Compound, Space group, Functional, Photon energy hν at the 1 per micron onset of direct absorption [eV], Calculated absorption onset relative to the band gap [eV], Photon energy hν at the 10 per micron onset of direct absorption [eV], Direct absorption coefficient at 589 nm [per μm], Ideal solar conversion efficiency of a 0.5 micron thick PV cell without phonon-assisted absorption [%]
AgSb2F11, I4/mcm, r²SCAN shifted to the HSE06 gap, 4.10, 0.44, 5.25, 0.00, 0.0
Ba2BO3Br, P-3m1, r²SCAN shifted to the HSE06 gap, 5.83, 0.94, 6.81, 0.00, 0.0
PaK2Br2Cl4, I4/mmm, r²SCAN+rVV10 shifted to the HSE06 gap, 4.46, 1.13, 6.64, 0.00, 0.0
SnNaF5, C2/c, r²SCAN shifted to the HSE06 gap, 7.47, 0.51, 7.99, 0.00, 0.0
MgCrV(PO4)2F2, P1, r²SCAN+U shifted to the HSE06 gap, 4.39, 1.11, 6.25, 0.00, 0.8
NaTlIn2Br8, R32, r²SCAN+rVV10 shifted to the HSE06 gap, 4.25, 0.16, 4.53, 0.00, 0.0
C16H10I2O2, C2/c, r²SCAN+rVV10 shifted to the HSE06 gap, 3.39, 0.22, 3.89, 0.00, 2.0
BaAg2F8, I422, r²SCAN shifted to the HSE06 gap, 4.02, 0.26, 5.20, 0.00, 0.0
C16H13Br2ClN2O3, P2_1, r²SCAN+rVV10 shifted to the HSE06 gap, 4.42, 0.02, 5.05, 0.00, 0.0
UCaLiF8, I-4, r²SCAN+U shifted to the HSE06 gap, 3.58, 0.10, 5.55, 0.00, 0.2
GaZnAgF6, P-31c, r²SCAN shifted to the HSE06 gap, 4.81, 0.69, 7.63, 0.00, 0.0
InZrF5, P21/c, r²SCAN shifted to the HSE06 gap, 4.21, 0.02, 4.24, 0.00, 0.0
BiYCl6, C2, r²SCAN shifted to the HSE06 gap with spin–orbit coupling, 3.95, 0.07, 3.95, 0.00, 0.0
CaRbI3, Cmcm, r²SCAN shifted to the HSE06 gap with spin–orbit coupling, 4.74, 0.39, 5.42, 0.00, 0.0
Cd(IO3)2, P212121, r²SCAN+rVV10 shifted to the HSE06 gap, 4.80, 0.14, 4.95, 0.00, 0.0
UCrRbO6, P2_1/c, r²SCAN+U shifted to the HSE06 gap, 3.51, 0.00, 4.51, 0.00, 1.2
C3H7N9O, P2_1/c, r²SCAN+rVV10 shifted to the HSE06 gap, 4.19, 0.03, 4.20, 0.00, 0.0
xanthiosite (Ni3As2O8), P2_1/c, r²SCAN+U shifted to the HSE06 gap, 4.95, 0.63, 5.31, 0.00, 0.0
N2BrCl, C2/c, r²SCAN+rVV10 shifted to the HSE06 gap, 3.91, 0.62, 4.00, 0.00, 0.1
C10H10Br4I2N2O2U, P-1, r²SCAN shifted to the HSE06 gap with spin–orbit coupling, 3.27, 0.08, 4.31, 0.00, 2.4
C7H6CuMo2N4O7, P-1, r²SCAN+rVV10 shifted to the HSE06 gap, 3.20, 0.22, 3.22, 0.00, 2.0
MoY2Ba3O9, P-3m1, r²SCAN shifted to the HSE06 gap, 3.43, 0.27, 3.87, 0.00, 1.4
C16H10N4O5, C2/c, r²SCAN+rVV10 shifted to the HSE06 gap, 3.63, 0.22, 3.73, 0.00, 0.8
SnF4, I4/mmm, r²SCAN+rVV10 shifted to the HSE06 gap, 5.88, 0.21, 7.00, 0.00, 0.0
C11H17Cl3O4, P21, r²SCAN+rVV10 shifted to the HSE06 gap, 5.81, 0.08, 7.38, 0.00, 0.0
CdTl2K2Cl6, C2/m, r²SCAN+rVV10 shifted to the HSE06 gap, 4.67, 0.22, 5.08, 0.00, 0.0
C12H28N4O2P2, P-1, r²SCAN+rVV10 shifted to the HSE06 gap, 4.14, 0.13, 5.17, 0.00, 0.0
AgRbF4, I4/mcm, r²SCAN shifted to the HSE06 gap, 4.31, 0.31, 5.27, 0.00, 0.0
SiO2, Ima2, r²SCAN shifted to the HSE06 gap, 9.12, 1.67, 9.53, 0.00, 0.0
PbNa2GeCl6, R3, r²SCAN shifted to the HSE06 gap with spin–orbit coupling, 3.59, 0.04, 4.00, 0.00, 0.8
CaTeO4, Pbcn, r²SCAN shifted to the HSE06 gap, 4.83, 0.48, 5.31, 0.00, 0.0
Rb4K2Be2O5, C2/m, r²SCAN shifted to the HSE06 gap, 4.22, 0.58, 5.51, 0.00, 0.0